Calculated properties

r²SCAN+SOC gives PdPt3 (I4/mmm) a volume of 15.2 Å³/atom.

MACE-MPA-0 (machine-learned potential) gives Hf6Mn3NiIr2 intermetallic (Immm, #71) a formation energy of -0.53 eV atom⁻¹.

MS1 predicts that LiFeF4 (lithium iron fluoride) (Cmmm, #65) has a harmonic mean of the directional hole effective masses of 1.964 mₑ and a max. atomic spin moment m_s of 4.264 Bohr magnetons.

LDA gives As1 Ga4 P2 Sb1 (P-42m, #111) (remark: doubtful: the gap is so narrow that the bands may be inverted) a m_e* of 0.04 mₑ.

r²SCAN gives TiPtSi (P63mc) (on the lattice of TiCoSi) a ρ_0λ along c of 21.49 10⁻¹⁶ Ω m².

WC predicts that Rh2ZnAl intermetallic (P4/mmm, #123) has a N(E) within ~0.2 eV of E_F of 0.279 states/eV per atom and a Fermi-surface average of v_F of 7.189 10⁵ m/s.

rVV10 predicts that Ca2RuZn3 intermetallic (R-3m, #166) has a formation energy of -0.28 eV atom⁻¹.

r²SCAN+SOC gives Zr2InN (zirconium indium nitride) (P63/mmc, #194) (-1.5% equibiaxial strain in (0001)) a N(E) within ~0.2 eV of E_F of 0.382 states/eV per atom, an energy relative to the unstrained structure of 6.450 meV/atom and a direction-averaged in-plane stress σ_ip (positive for tension) of -4.089 GPa.